GaRh2Ta (112) surface (I4/mmm, tetragonal)
functional: r2SCAN
surface energy: 1.95 J/m²

CF3ORb (100) surface (P21/c, monoclinic)
functional: r²SCAN+rVV10
surface energy: 0.23 J/m²

MgRh4Tm3 (01-15) surface (R-3m, rhombohedral)
functional: r2SCAN
surface energy: 1.74 J/m²

Ag8Se (I4/mmm), (101) surface
functional: r²SCAN+rVV10
surface energy: 0.95 J/m²

Al9Ir3Pr2 (100) surface (Cmcm, orthorhombic)
functional: r2SCAN
surface energy: 1.68 J/m²

CuNa2P (100) surface (Cmcm, orthorhombic)
functional: r2SCAN
surface energy: 0.45 J/m²

FeNiAl5 (Cmcm), (100) surface, no spin
functional: r2SCAN
surface energy: 1.68 J/m²

Ca3Ga2O12Si3 (110) surface (Ia-3d, cubic)
functional: r2SCAN
remark: may be polar
surface energy: 1.98 J/m²

As4Ga4HgS (101) surface (I-4, tetragonal)
functional: r²SCAN+rVV10
remark: may be polar
surface energy: 0.83 J/m²

FeSi-type CrSi (111) surface, spin polarisation off
functional: PBEsol
surface energy: 2.78 J/m²

ThIr2Si2 (P4/nmm), (102) surface
functional: r2SCAN
surface energy: 1.94 J/m²

LiO8ScW2 (22-1) surface (C2/c, monoclinic)
functional: r²SCAN+rVV10
surface energy: 0.99 J/m²

LiSc2O3 (Cmmm), (100) surface
functional: r2SCAN
surface energy: 1.10 J/m²

Ni4Zn3Ge (I4/mmm), (114) surface, no spin
functional: r2SCAN
surface energy: 1.38 J/m²

B4MnMo3 (101) surface (Pm, monoclinic)
functional: r2SCAN
surface energy: 2.96 J/m²

Al9BaFe2 (10-10) surface (P6/mmm, hexagonal)
functional: r2SCAN
surface energy: 1.27 J/m²

CsHO4SiSr (11-1) surface (P21, monoclinic)
functional: r2SCAN
surface energy: 0.31 J/m²

In5Li2 (210) surface (P4/mbm, tetragonal)
functional: r2SCAN
surface energy: 0.50 J/m²

C2K2Pt (21-30) surface (P-3m1, trigonal)
functional: r2SCAN
surface energy: 0.38 J/m²

NaTmGeO4 (Pnma), (010) surface
functional: r2SCAN
remark: may be polar
surface energy: 1.35 J/m²

FeMo5V6 (011) surface (Immm, orthorhombic)
functional: r2SCAN
surface energy: 3.07 J/m²

Nb3P (100) surface (I-4, tetragonal)
functional: r2SCAN
surface energy: 2.40 J/m²

Bi2Sc3Te (10-1) surface (C2/m, monoclinic)
functional: r²SCAN+rVV10
surface energy: 0.59 J/m²

AlB6Sc2 (021) surface (Pbam, orthorhombic)
functional: r2SCAN
surface energy: 2.62 J/m²

ZrNbFe4 (F-43m), (211) surface
functional: r2SCAN
surface energy: 2.56 J/m²

chalcopyrite As2SnZn (211) surface
functional: r²SCAN+rVV10
surface energy: 0.83 J/m²

Cs2SiSe4 (C2/m), (001) surface
functional: r2SCAN
surface energy: 0.15 J/m²

CHf2Zn (0001) surface (P63/mmc, hexagonal)
functional: r2SCAN
surface energy: 1.71 J/m²

BPt8Si2 (201) surface (C2/m, monoclinic)
functional: r2SCAN
surface energy: 1.79 J/m²

Hf4ZrN5 (I4/m), (100) surface
functional: PBEsol
surface energy: 2.20 J/m²

InSnTe2 (R-3m), (0001) surface
functional: r²SCAN+rVV10
surface energy: 0.39 J/m²

Hf4AlP (I422), (111) surface
functional: r2SCAN
surface energy: 2.21 J/m²